formula; symmetry; system; functional; remark; result
Hf2SnSSe5; Cm; -; SCAN+rVV10; doubtful: the gap is so narrow that the bands may be inverted; hole eff. mass (directional harmonic avg.) 0.503 m0
AlSCl; R3m; -; HSE06+D3; -; volume 24 Å³/atom
Ni6SnCo; P4/mmm; -; MACE-MPA-0 (machine-learned potential); -; ΔEf -0.1 eV per atom
ordered Mg0.25Cd0.25Zn0.5O; Pm; +2% biaxial strain in the (010) plane, other dimensions held; DFT-PBEsol; doubtful: the k-mesh, or the interpolation on it, may be too coarse; static dielectric constant 11
ordered In1.25Al0.75NSb; R3m; -; PBEsol+D3(BJ); doubtful: it includes the strain energy of another functional's geometry; ΔEf 0.0 eV per atom
HfZr5C6; P6/mmm; -; DFT-r2SCAN; -; density of states within about 0.4 eV of the Fermi energy 0.410 states/eV per atom
AsSbSeTe2; C2; at 4 GPa; DFT-PBEsol; -; "cell parameter a 9.909 Å; unit-cell edge length b 7.411 Å; lattice parameter c 7.142 Å; volumetric mass density 7.047 g/cm³; ⟨dNN⟩ 2.638 Å; shortest Se–neighbor distance in the first coordination shell 2.460 Å"
NiCo4; Immm; +1% biaxial strain in the (100) plane; EAM (force field); -; volume 12 Å³/atom
CsNa2Bi; Fm-3m; on the lattice of CsNa2Sb; MACE-MPA-0 (machine-learned potential); -; "polycrystalline P-wave velocity 2.447 km/s; polycrystalline transverse sound velocity 1.293 km/s; Debye characteristic temperature from elastic data 134.2 K"
Ga2InAu2; P6_3/mmc; +3% uniaxial strain along [0001], other dimensions held; LAK; -; density of states within about 0.2 eV of the Fermi energy 0.302 states/eV per atom
ZnPd2RuSc4; R-3m; -; optPBE-vdW; -; ΔEf -0.7 eV per atom
FeHf2Si; Amm2; -; DFT-HSE06; doubtful: the cells may be in different spin or electronic states, so their differences needn't come from the stated change; volume 17 Å³/atom